First-principles data

Crystal	Space group	Theory	Result
VMnRu	P3m1, #156	r2SCAN	N_3d(EF) of V in states/(eV·V atom) 0.61; N_3d(EF) of Mn in states/(eV·Mn atom) 0.47; N_4d(EF) of Ru in states/(eV·Ru atom) 0.42
Ba₁₃Nb₁₄O₄₂	P-1, #2	r2SCAN	N_5d(EF) of Ba in states/(eV·Ba atom) 0.042; N_4d(EF) of Nb in states/(eV·Nb atom) 0.95; N_2p(EF) of O in states/(eV·O atom) 0.050
Zr₆PtO	P-1, #2	r2SCAN	N_4d(EF) of Zr in states/(eV·Zr atom) 0.97; N_5d(EF) of Pt in states/(eV·Pt atom) 0.49; N_2p(EF) of O in states/(eV·O atom) 0.037
Sc₄MgZn₃	P4/mmm, #123	r2SCAN	N_3d(EF) of Sc in states/(eV·Sc atom) 1.26; N_3d(EF) of Zn in states/(eV·Zn atom) 0.022
SrCuP	P6₃/mmc, #194	r2SCAN	N_4d(EF) of Sr in states/(eV·Sr atom) 0.089; N_3d(EF) of Cu in states/(eV·Cu atom) 0.008; N_3p(EF) of P in states/(eV·P atom) 0.023
Mg₃Au₁₂Ga	P4/mmm, #123	r2SCAN	N_5d(EF) of Au in states/(eV·Au atom) 0.092; N_4s(EF) of Ga in states/(eV·Ga atom) 0.16; N_4p(EF) of Ga in states/(eV·Ga atom) 0.55
Sr₂Ni₂In	C2/c, #15	r2SCAN	N_4d(EF) of Sr in states/(eV·Sr atom) 0.31; N_3d(EF) of Ni in states/(eV·Ni atom) 0.51; N_5s(EF) of In in states/(eV·In atom) 0.032; N_5p(EF) of In in states/(eV·In atom) 0.66
KCr₅Te₈	C2/m, #12	r2SCAN+rVV10	N_3d(EF) of Cr in states/(eV·Cr atom) 0.27; N_5s(EF) of Te in states/(eV·Te atom) 0.014; N_5p(EF) of Te in states/(eV·Te atom) 0.23
Ba₂MgPt₂	Immm, #71	r2SCAN	N_5d(EF) of Ba in states/(eV·Ba atom) 0.76; N_5d(EF) of Pt in states/(eV·Pt atom) 0.17
Zr2Rh3Sn2	R3m	r2SCAN	N_4d(EF) of Zr in states/(eV·Zr atom) 0.49; N_4d(EF) of Rh in states/(eV·Rh atom) 0.56; N_5s(EF) of Sn in states/(eV·Sn atom) 0.017; N_5p(EF) of Sn in states/(eV·Sn atom) 0.36
HfTiRuRh	F-43m	r2SCAN	N_5d(EF) of Hf in states/(eV·Hf atom) 0.50; N_3d(EF) of Ti in states/(eV·Ti atom) 1.17; N_4d(EF) of Ru in states/(eV·Ru atom) 0.50; N_4d(EF) of Rh in states/(eV·Rh atom) 0.93
Rh4PdZn5	P4/mmm	r2SCAN	N_4d(EF) of Rh in states/(eV·Rh atom) 0.61; N_4d(EF) of Pd in states/(eV·Pd atom) 0.11; N_3d(EF) of Zn in states/(eV·Zn atom) 0.017
Cs₃Mn₂I₈	R-3m, #166	r2SCAN+U+rVV10	N_3d(EF) of Mn in states/(eV·Mn atom) 0.30; N_5p(EF) of I in states/(eV·I atom) 0.78
CaLa4As5	Immm	r2SCAN+rVV10	N_3d(EF) of Ca in states/(eV·Ca atom) 0.20; N_5d(EF) of La in states/(eV·La atom) 0.17; N_4f(EF) of La in states/(eV·La atom) 0.12; N_4s(EF) of As in states/(eV·As atom) 0.002; N_4p(EF) of As in states/(eV·As atom) 0.89
Mn₂Cu₅Au₅	C2/m, #12	r2SCAN	N_3d(EF) of Mn in states/(eV·Mn atom) 0.33; N_3d(EF) of Cu in states/(eV·Cu atom) 0.10; N_5d(EF) of Au in states/(eV·Au atom) 0.075
ZrIrAl₅	P4/mmm, #123	r2SCAN	N_4d(EF) of Zr in states/(eV·Zr atom) 0.72; N_5d(EF) of Ir in states/(eV·Ir atom) 0.24; N_3p(EF) of Al in states/(eV·Al atom) 0.18
Sc3PdSi3	C2/m	r2SCAN	N_3d(EF) of Sc in states/(eV·Sc atom) 0.61; N_4d(EF) of Pd in states/(eV·Pd atom) 0.17; N_3p(EF) of Si in states/(eV·Si atom) 0.18
LaCuAu₃	Cmcm, #63	r2SCAN	N_5d(EF) of La in states/(eV·La atom) 0.73; N_4f(EF) of La in states/(eV·La atom) 0.099; N_3d(EF) of Cu in states/(eV·Cu atom) 0.079; N_5d(EF) of Au in states/(eV·Au atom) 0.061
Pd8ZnAl2	C2/m	r2SCAN	N_4d(EF) of Pd in states/(eV·Pd atom) 0.27; N_3d(EF) of Zn in states/(eV·Zn atom) 0.007; N_3p(EF) of Al in states/(eV·Al atom) 0.29
Ba2Pt4GaGe3	P-4m2	r2SCAN	N_5d(EF) of Ba in states/(eV·Ba atom) 0.57; N_5d(EF) of Pt in states/(eV·Pt atom) 0.35; N_4s(EF) of Ga in states/(eV·Ga atom) 0.042; N_4p(EF) of Ga in states/(eV·Ga atom) 0.70; N_4s(EF) of Ge in states/(eV·Ge atom) 0.056; N_4p(EF) of Ge in states/(eV·Ge atom) 0.60
Sr₂Rh₂Ge	Fdd2, #43	r2SCAN	N_4d(EF) of Sr in states/(eV·Sr atom) 0.24; N_4d(EF) of Rh in states/(eV·Rh atom) 0.41; N_4s(EF) of Ge in states/(eV·Ge atom) 0.028; N_4p(EF) of Ge in states/(eV·Ge atom) 0.49
AgMn₃Cr₈S₁₆	R3m, #160	r2SCAN	N_4d(EF) of Ag in states/(eV·Ag atom) 0.32; N_3d(EF) of Mn in states/(eV·Mn atom) 0.19; N_3d(EF) of Cr in states/(eV·Cr atom) 0.17; N_3p(EF) of S in states/(eV·S atom) 0.30
Y₃PdCu₂	P4/mmm, #123	r2SCAN	N_4d(EF) of Y in states/(eV·Y atom) 0.83; N_4d(EF) of Pd in states/(eV·Pd atom) 0.22; N_3d(EF) of Cu in states/(eV·Cu atom) 0.12
RhIr₂Ga₃	P4/mmm, #123	r2SCAN	N_4d(EF) of Rh in states/(eV·Rh atom) 0.56; N_5d(EF) of Ir in states/(eV·Ir atom) 0.25; N_4s(EF) of Ga in states/(eV·Ga atom) 0.060; N_4p(EF) of Ga in states/(eV·Ga atom) 0.097
Y4CAsSe2	P2/m	r2SCAN	N_4d(EF) of Y in states/(eV·Y atom) 0.40; N_2p(EF) of C in states/(eV·C atom) 0.070; N_4s(EF) of As in states/(eV·As atom) 0.002; N_4p(EF) of As in states/(eV·As atom) 0.063; N_4p(EF) of Se in states/(eV·Se atom) 0.055
HfTaCAs	P-3m1, #164	r2SCAN	N_5d(EF) of Hf in states/(eV·Hf atom) 0.26; N_5d(EF) of Ta in states/(eV·Ta atom) 0.18; N_2p(EF) of C in states/(eV·C atom) 0.034; N_4s(EF) of As in states/(eV·As atom) 0.005; N_4p(EF) of As in states/(eV·As atom) 0.086
Y₃GaAl₂	P-3m1, #164	r2SCAN	N_4d(EF) of Y in states/(eV·Y atom) 0.42; N_4s(EF) of Ga in states/(eV·Ga atom) 0.042; N_4p(EF) of Ga in states/(eV·Ga atom) 0.14; N_3p(EF) of Al in states/(eV·Al atom) 0.15
Y₂Ga₃Al	Fmmm, #69	r2SCAN	N_4d(EF) of Y in states/(eV·Y atom) 0.74; N_4s(EF) of Ga in states/(eV·Ga atom) 0.013; N_4p(EF) of Ga in states/(eV·Ga atom) 0.18; N_3p(EF) of Al in states/(eV·Al atom) 0.20
Mg₈RuGa₂	C2/m, #12	r2SCAN	N_4d(EF) of Ru in states/(eV·Ru atom) 0.89; N_4s(EF) of Ga in states/(eV·Ga atom) 0.036; N_4p(EF) of Ga in states/(eV·Ga atom) 0.85
MgSnP	C2/m, #12	r2SCAN+rVV10	N_5s(EF) of Sn in states/(eV·Sn atom) 0.00; N_5p(EF) of Sn in states/(eV·Sn atom) 0.004; N_3p(EF) of P in states/(eV·P atom) 0.002
YB2C2	I4/mcm	r2SCAN	N_4d(EF) of Y in states/(eV·Y atom) 0.43; N_2p(EF) of B in states/(eV·B atom) 0.090; N_2p(EF) of C in states/(eV·C atom) 0.046
Ba₂Rh₁₂Si₇	P-6, #174	r2SCAN	N_5d(EF) of Ba in states/(eV·Ba atom) 0.24; N_4d(EF) of Rh in states/(eV·Rh atom) 0.62; N_3p(EF) of Si in states/(eV·Si atom) 0.26